DFT results

trigonal ordered GaAs0.875P0.125 (P3m1), -0.8% biaxial strain in the (0001) plane; GFN1-xTB (tight binding); frequency of the lowest Γ-point optical mode (negative values denote imaginary frequencies): 25.71 cm^-1
hexagonal Co1 Fe1 (P-6m2), -0.5% biaxial strain in the (0001) plane; MEAM (force field); frequency of the lowest Γ-point optical mode (negative values denote imaginary frequencies): 148.3 cm^-1
trigonal tellurium, +1.6% uniaxial strain along [11-20]; PET-OMAD-S+D3(BJ) (machine-learned potential) (remark: doubtful); frequency of the lowest Γ-point optical mode (negative values denote imaginary frequencies): 47.83 cm^-1
W2MoSi6 (C222), +2.4% biaxial strain in the (100) plane; GGA-PBE; frequency of the lowest Γ-point optical mode (negative values denote imaginary frequencies): 136.3 cm^-1
L12 Cu3Ag (Pm-3m), +2% biaxial strain in the (001) plane; PET-OMat-S (machine-learned potential); frequency of the lowest Γ-point optical mode (negative values denote imaginary frequencies): 108.7 cm^-1
trigonal ordered In0.5Al0.5Sb (P3m1); GGA-PBEsol; frequency of the lowest Γ-point optical mode (negative values denote imaginary frequencies): 35.71 cm^-1
tetragonal Al2 Ga1 O6 Sc1 (I-42m); MACE-MPA-0 (machine-learned potential); frequency of the lowest Γ-point optical mode (negative values denote imaginary frequencies): -317.8 cm^-1
trigonal Al2 N1 P1 (P3m1); GGA-PBE; frequency of the lowest Γ-point optical mode (negative values denote imaginary frequencies): 81.90 cm^-1
trigonal Al5 Ga1 N3 P3 (P3m1); MACE-MPA-0 (machine-learned potential); frequency of the lowest Γ-point optical mode (negative values denote imaginary frequencies): 65.62 cm^-1
silicon-III, -1% biaxial strain in the (001) plane; EDIP (force field); frequency of the lowest Γ-point optical mode (negative values denote imaginary frequencies): 75.52 cm^-1
trigonal Be7 Hg1 S6 Te2 (P3m1); SevenNet-0 (machine-learned potential); frequency of the lowest Γ-point optical mode (negative values denote imaginary frequencies): 25.10 cm^-1
hexagonal ordered Ge0.75Si0.25 (P-6m2); DFT-LDA; frequency of the lowest Γ-point optical mode (negative values denote imaginary frequencies): 52.37 cm^-1
monoclinic Au1 Ga1 S3 (Cc); PET-MAD-S 1.6 (machine-learned potential); frequency of the lowest Γ-point optical mode (negative values denote imaginary frequencies): 78.82 cm^-1
trigonal ordered Si0.5Ge0.5 (P-3m1), -1.5% uniaxial strain along [0001]; PET-OMat-S (machine-learned potential); frequency of the lowest Γ-point optical mode (negative values denote imaginary frequencies): 66.06 cm^-1
monoclinic Hf1 S4 Sn1 (P2/m), -1.5% biaxial strain in the (100) plane; SevenNet-l3i5+D3(BJ) (machine-learned potential); frequency of the lowest Γ-point optical mode (negative values denote imaginary frequencies): 69.84 cm^-1
monoclinic ordered Sc0.5In0.5N (C2/m); PET-MAD-S 1.6 (machine-learned potential); frequency of the lowest Γ-point optical mode (negative values denote imaginary frequencies): 130.4 cm^-1